transition-state theory on ωB97M-V//r2SCAN+rVV10 predicts that triisobutylaluminium adsorbed on a full inhibitor layer of (dimethylamino)trimethylsilane (bound by SiMe3(NMe2) + H* → SiC3H9* + C2H7N; 0.7 per nm²) on methylated amorphous SiO₂ with 2.8 Si-CH₃/nm² and 1.4 OH/nm² (model of SiOCH) (at a gas pressure of 10 Pa, in a 1.45 nm² simulation cell) (remark: not checked against measurements; one patch of a glass that a learned potential made; the slab may have a lower form; with estimated vibrations) has a log10 of the equilibrium site occupancy (fraction of sites) by the intact molecule at 250 °C, neglecting reactions of -7.0. transition-state theory on rev-vdW-DF2//r2SCAN+rVV10 predicts that Mo(CO)6 adsorbed on a full inhibitor layer of N,N-dimethylaniline (bound by PhNMe2 → C8H10N* + ½ H2; 2.2 per nm²), less one molecule per cell, on bare TiN(100) (1.78 nm² cell, gas at 10 Pa) (remark: not checked against measurements; its electronic state is in doubt; with estimated vibrations) has a log10 of the equilibrium site occupancy (fraction of sites) by the intact molecule at 250 °C, neglecting reactions of -3.5. transition-state theory on HSE06-D3(BJ)//r2SCAN+rVV10 predicts that bis(ethylcyclopentadienyl)ruthenium adsorbed on a full inhibitor layer of aniline (bound by aniline + OH* → C6H6N* + H2O; 4.6 per nm²), less one molecule per cell, on OH-terminated monoclinic HfO₂(1̄11) (2.3 terminal and 2.3 bridging OH nm⁻²) (at a gas pressure of 10 Pa, in a 1.31 nm² simulation cell) (remark: not checked against measurements; with estimated vibrations) has a log10 of the equilibrium site occupancy (fraction of sites) by the intact molecule at 250 °C, neglecting reactions of -7.1. transition-state theory on optB88-vdW//r2SCAN+rVV10 predicts that bis(ethylcyclopentadienyl)ruthenium adsorbed on a full inhibitor layer of FC6H4NH2 (bound by FC6H4NH2 → C6H5NF* + ½ H2; 2.5 per nm²) on bare Ru(0001) slab (at a gas pressure of 10 Pa, in a 1.57 nm² simulation cell) (remark: not checked against measurements; with estimated vibrations) has a log10 of the equilibrium site occupancy (fraction of sites) by the intact molecule at 250 °C, neglecting reactions of -5.5.